DFT results

CdCoOS, (100)-oriented slab, with a thickness of about 11 Å, orientation given in the ordered crystal's own axes by BEEF-vdW -> workfunction 4.85 eV
PuCoC2 in Amm2, orthorhombic, (010) face, 9.0-Å-thick slab by rVV10 (remark: doubtful) -> workfunction 4.05 eV
Sr2Ag2In in C2/c, monoclinic, (100) face, 20.5-Å-thick slab by TM -> workfunction 2.49 eV
Hf2Pt2AlSb in I-42d, tetragonal, (110) face, 8.8-Å-thick slab by GGA-PBEsol -> workfunction 4.14 eV
VRh2Ga in I4/mmm, (100) surface, 5.9 Å film by GGA-PBEsol -> workfunction 4.61 eV
Y2SnC in R-3m, rhombohedral, (11-20) face, 7.2-Å-thick slab by HSE -> workfunction 2.16 eV
Ba2AuCu in Fm-3m, (110) surface, 8.2 Å film by r²SCAN -> workfunction 2.35 eV
L12 Pt3In in Pm-3m, (111) surface, 9.2 Å film by r²SCAN -> workfunction 4.92 eV
BaMg3 in P6_3/mmc, hexagonal, (0001) face, 10.7-Å-thick slab by LDA -> workfunction 3.26 eV
Hf3RhCo2Al3 in P-62m, hexagonal, (10-10) face, 11.9-Å-thick slab by GGA-PBEsol -> workfunction 4.06 eV
AgIn4 in I4/m, tetragonal, (100) face, 3.4-Å-thick slab by r²SCAN -> workfunction 4.09 eV
Ta4Mo3 in R3m, rhombohedral, (11-20) face, 11.3-Å-thick slab by BEEF-vdW -> workfunction 4.81 eV
Sc3PdAl3Si2 in P-62m, hexagonal, (10-10) face, 17.1-Å-thick slab by r²SCAN -> workfunction 3.29 eV
CoPt2Ni2Si4 in P3m1, (11-20) surface, 3.9 Å film by HSE -> workfunction 4.77 eV
NiGeP3 in Cc, (010) surface, 10.6 Å film by HISS -> workfunction 4.76 eV
CdSb2 in P-3m1, trigonal, (0001) face, 21.9-Å-thick slab by vdW-DF3-opt1 -> workfunction 5.06 eV
Zr4CN3 in P-3m1, (11-20) surface, 8.0 Å film by LDA -> workfunction 3.74 eV
Zr4ZnInC2 in P-6m2, hexagonal, (11-20) face, 5.0-Å-thick slab by GGA-PBEsol -> workfunction 3.42 eV
Ba4Ag2N in P21/m, (010) surface, 11.5 Å film by optB88-vdW (remark: doubtful: the cells may differ in a second way, such as a distortion that only some of them made, so their differences needn't come from the stated change) -> workfunction 2.25 eV
InSbSe3, substitutional Hg on the In site in a sheet, substituted fraction x = 1/4 by EV93 (remark: doubtful) -> workfunction 4.96 eV
Zr2Ni2In in Cmmm, orthorhombic, (110) face, 11.3-Å-thick slab by GGA-PBEsol -> workfunction 3.71 eV
CrPdP in P-62m, hexagonal, (10-10) face, 21.9-Å-thick slab by HSE -> workfunction 4.38 eV
Zr2Ni3Sn2 in R3m, rhombohedral, (11-20) face, 10.9-Å-thick slab by r2SCAN+rVV10 -> workfunction 4.20 eV
Au4InSnSb2 in I4/mmm, (100) surface, 11.3 Å film by r²SCAN -> workfunction 4.53 eV
LaPd8In2 in P-1, triclinic, (010) face, 6.2-Å-thick slab by HSE (remark: doubtful) -> workfunction 4.53 eV
Rh5AgIn4 in P4/mmm, tetragonal, (101) face, 6.2-Å-thick slab by r2SCAN+D3(BJ)-ATM -> workfunction 4.00 eV
Sr2PdGa3 in P-6m2, hexagonal, (11-20) face, 8.7-Å-thick slab by HSE -> workfunction 3.28 eV
HfTiNbSn in P4mm, (110) surface, 4.9 Å film by GGA-PBEsol -> workfunction 4.46 eV
EuIr2Si2 in I4/mmm, tetragonal, (100) face, 8.1-Å-thick slab by GGA-PBEsol -> workfunction 4.22 eV
La3W2N6 in I4/mmm, tetragonal, (101) face, 11.7-Å-thick slab by r²SCAN -> workfunction 2.78 eV
Nb5WMn4 in P4/mmm, tetragonal, (101) face, 12.0-Å-thick slab by vdW-DF2 -> workfunction 3.69 eV
Rh6NiAl5 in Cmmm, (010) surface, 12.6 Å film by r²SCAN (remark: doubtful) -> workfunction 4.86 eV